First-principles data

## Be8HfZr3 intermetallic (No. 69)
PET-OMAD-S (machine-learned potential) results
bulk modulus B0: 105 GPa

## Al3As3BP (No. 8)
GFN1-xTB (tight binding) results
bulk modulus B0: 81 GPa

## Cd2ZnSeTe2 (I-4m2)
Stillinger-Weber (force field) results
bulk modulus B0: 49 GPa

## AlIn5N4P2 (No. 156)
HSE06 results
bulk modulus B0: 109 GPa

## Ti4CdCu intermetallic (No. 59)
PBEsol results
bulk modulus B0: 122 GPa

## Zr8Zn4In3Ga intermetallic (No. 71)
MACE-MPA-0 (machine-learned potential) results
bulk modulus B0: 91 GPa

## SeTe3Zn4 (No. 107)
r2SCAN+rVV10 results
bulk modulus B0: 23 GPa

## Pb2S2SeSn2Te (No. 12)
PET-OMat-S (machine-learned potential) results
bulk modulus B0: 31 GPa

## Br3Cs2I (No. 8)
PBEsol results
bulk modulus B0: 9 GPa

## Y10CdAg (I4/mmm)
PET-MAD-S 1.6 (machine-learned potential) results
bulk modulus B0: 41 GPa

## Mg4CuZn intermetallic (No. 97)
PBEsol results
bulk modulus B0: 55 GPa

## tantalum vanadium oxide TaV3O10 (No. 115)
PET-OMat-S+D3(BJ) (machine-learned potential) results
bulk modulus B0: 58 GPa

## Ti2WAl intermetallic (No. 123)
PET-MAD-S 1.6 (machine-learned potential) results
bulk modulus B0: 140 GPa

## TiNbAl6 intermetallic (No. 12)
PBEsol results
bulk modulus B0: 122 GPa

## AuC2Co2La4Pd (No. 139)
r2SCAN results
bulk modulus B0: 101 GPa

## lanthanum titanium aluminum germanide LaTiAlGe2 (No. 119)
PBEsol results
bulk modulus B0: 93 GPa

## Ti5In4Ga intermetallic (No. 123)
SevenNet-0 (machine-learned potential) results
bulk modulus B0: 102 GPa

## Mg4In5Ga intermetallic (No. 2)
PBEsol results
bulk modulus B0: 46 GPa

## CuFeGa2Hf2Ir2 (No. 115)
MACE-MPA-0 (machine-learned potential) results
bulk modulus B0: 172 GPa

## Ba2BrCl3H2 (No. 6)
r2SCAN results
bulk modulus B0: 31 GPa

## Ca2Cl2Te (No. 164)
PBEsol results
bulk modulus B0: 38 GPa

## zirconium ruthenium selenide Zr6RuSe2 (No. 189)
r2SCAN results
bulk modulus B0: 126 GPa

## ClCsHRb (No. 160)
SevenNet-l3i5 (machine-learned potential) results
bulk modulus B0: 5 GPa

## Ti2Ta2Co3RuAl8 (Fmm2)
PET-OMat-S (machine-learned potential) results
bulk modulus B0: 125 GPa

## BaSrPt2Al3 intermetallic (No. 8)
r2SCAN results
bulk modulus B0: 71 GPa

## Ga4Al3In3P4Sb6 (Cm)
PET-OMat-S (machine-learned potential) results
bulk modulus B0: 51 GPa

## hafnium oxide Hf2O (No. 58)
MACE-MPA-0 (machine-learned potential) results
bulk modulus B0: 207 GPa

## Pd6AuIn5 intermetallic (No. 71)
PET-MAD-S 1.6 (machine-learned potential) results
bulk modulus B0: 121 GPa

## CaScPt2Ga2 intermetallic (No. 164)
PET-OMAD-S (machine-learned potential) results
bulk modulus B0: 81 GPa

## cesium copper gold bromide Cs2CuAuBr6 (No. 139)
PET-OMAD-S+D3(BJ) (machine-learned potential) results
bulk modulus B0: 22 GPa

## mercury phosphide HgP2 (No. 194)
PBEsol results
bulk modulus B0: 31 GPa

## AgZnGaSe3 (Cm)
SevenNet-0 (machine-learned potential) results
bulk modulus B0: 49 GPa